Computed values

## Y2Sc4Si6O21 (space group P21/c)
DFT (r2SCAN) results
theoretical band-gap energy: 5.29 eV

## orthorhombic CdGe2Se (space group Pmn2_1)
G0W0 with spin-orbit coupling results
theoretical band-gap energy: 0.66 eV

## triclinic mercury vanadium oxide HgVO3 (space group P-1)
HSEsol results
theoretical band-gap energy: 2.35 eV

## cubic lithium holmium sulfide LiHoS2 (space group Fd-3m)
hybrid DFT (HSE06) results
remark: 4f levels left out
theoretical band-gap energy: 2.81 eV

## monoclinic gallium titanium oxide Ga2Ti2O7 (space group C2/m)
hybrid DFT (HSE06) results
theoretical band-gap energy: 4.18 eV

## Hf4Zr6Co9AuSn2Bi8 (space group P-4)
hybrid DFT (HSE06) results
theoretical band-gap energy: 1.19 eV

## LiBaMgInTe3 (space group R3m)
r2SCAN+rVV10 results
theoretical band-gap energy: 1.39 eV

## rhombohedral potassium thallium selenide KTlSe (space group R3m), start: r²SCAN
GW (G₀W₀@r2SCAN) results
theoretical band-gap energy: 2.35 eV

## monoclinic cobalt scandium oxide Co3ScO6 (space group C2/m)
hybrid DFT (HSE06) results
theoretical band-gap energy: 4.07 eV

## trigonal V2CoNa2KO8 (space group P-3m1)
r2SCAN+rVV10 results
theoretical band-gap energy: 1.89 eV

## alpha-KNO3 (space group Pnma)
hybrid DFT (HSE06) results
theoretical band-gap energy: 5.00 eV

## hexagonal AlBeAsTe (space group P6_3mc)
TASK results
theoretical band-gap energy: 2.87 eV

## tetragonal copper beryllium gallium selenide CuBe2GaSe4 (space group I-42m)
hybrid DFT (HSE06) results
theoretical band-gap energy: 2.78 eV

## orthorhombic lithium magnesium hydride LiMgH3 (space group Pnma)
hybrid DFT (HSE06) results
theoretical band-gap energy: 4.71 eV

## hexagonal lithium magnesium ruthenium hydride LiMg4Ru2H13 (space group P6_3/mmc)
r2SCAN+rVV10 results
theoretical band-gap energy: 3.47 eV

## tetragonal Mg7Ge2Bi2 (space group P-4m2)
hybrid DFT (HSE06) results
theoretical band-gap energy: 0.82 eV